Simulation summary

tetragonal Bi₂O₉SrTa₂ (external pressure of 2 GPa) was studied in mBJ, where its electron effective mass equals 0.54 m_e.
rhombohedral NiPt (R3̄m, #166) (external pressure of 1.5 GPa) was studied in PBEsol, where its lattice constant a equals 2.673 Å, its lattice constant c equals 12.54 Å, its density equals 16.29 g/cm³, its mean distance to the nearest neighbour equals 2.598 Å and its shortest distance from Pt to another atom equals 2.598 Å.
monoclinic AsNb₂P₃ (Cm, #8) (under uniaxial strain of -1.5% in the [001] direction) was studied in PBEsol, where its volume equals 16.0 Å³/atom.
rhombohedral Pb₂STe (R3̄m, #166) ((112̄0) plane strained biaxially by +1%) was studied in PET-OMAD-S (machine-learned potential), where its volume equals 29.8 Å³/atom.
hexagonal N₂TiW (P6̄m2, #187) ((0001) plane strained biaxially by -1%) was studied in PBEsol, where its volume equals 9.5 Å³/atom.
Within vdW-DF-cx, orthorhombic AlCu₂Pt (Cmmm, #65) is found to have a theoretical band gap of 0.00 eV.
tetragonal Mg₄STe₃ (P4̄m2, #115) ((001) plane strained biaxially by +0.75%) was studied in PBE, where its lowest optical phonon at the zone centre (negative if imaginary) equals 46.62 cm⁻¹.
Within r2SCAN, L11 CuPt (R3̄m, #166) (+1% biaxial (0001) strain at constant perpendicular cell length) (remark: doubtful) is found to have a density of states within about 0.2 eV of the Fermi level of 0.403 states/eV per atom.
Within r2SCAN, ScBN2 (P-6m2) is found to have a theoretical band gap of 0.00 eV.
delafossite AgInO2 (R-3m) was studied in r2SCAN, where its lowest optical phonon at the zone centre (negative if imaginary) equals 81.72 cm⁻¹.
Within PBE, tetragonal KO₆Ti₂Y (P4/mmm, #123) (external pressure of 1.5 GPa) is found to have a theoretical smallest direct gap of 2.047 eV.
TiMoN (Fdd2) was studied in PBE, where its volume equals 12.2 Å³/atom.
Within PET-OMat-S (machine-learned potential), rhombohedral Al₄CuPt₃ (R3, #146) is found to have a lowest optical phonon at the zone centre (negative if imaginary) of 80.20 cm⁻¹.
Within PBEsol, rhombohedral SeSn₄Te₃ (R3m, #160) (in the Ge₄Te₃Se lattice) is found to have a mean distance to the nearest neighbour of 2.937 Å and a mean distance from the Sn site to its 6 nearest neighbours of 2.937 Å.
Within EAM (force field), orthorhombic Ni₃Pd₅ (Cmm2, #35) is found to have a bulk modulus of 170 GPa.
Sr4Mn9O17 (C2) was studied in PBE+U, where its lattice constant a equals 10.90 Å, its lattice constant b equals 6.263 Å, its lattice constant c equals 11.76 Å and its β of the conventional cell equals 98.70 °.